First-principles data

compound & system & method & remark & result \\
\hline
4H-SiC & complex of a vanadium substitutional on Si and a Si vacancy, 4H polytype, charge -1, spin 1, on the hexagonal site of Si and the quasi-cubic site of Si, about Cs symmetry, nucleus: C with 3 Si at 1.83 Å, 3.33 Å from the atom with the most spin, mean of 2 alike & r2SCAN on HSE06 geometries & in a test radical the isotropic part was over 25% off the all-electron value & isotropic ¹³C hyperfine coupling a 77.4 MHz; axial ¹³C hyperfine coupling b (A∥ = a + 2b) 22.6 MHz \\
cubic diamond (C) & substitutional Ru atom, charge +1, spin 1/2, about D2d symmetry, nucleus: C with 4 C at 1.54 to 1.56 Å, 2.97 Å from the atom with the most spin, mean of 4 alike & HSE06 & - & isotropic ¹³C hyperfine coupling a -1.26 MHz; axial ¹³C hyperfine coupling b (A∥ = a + 2b) 0.74 MHz; net spin on the atom (in its Voronoi cell) 0.000 electrons; net p spin on the atom (in its PAW sphere) -0.001 electrons \\